Q: What does HSE06 give for the (100) surface plane of Zr-Cu-Al compound Zr5Cu2Al (I4/mmm, tetragonal) (film thickness 8.6 Å)?
A: The E_vac − EF is 3.67 eV.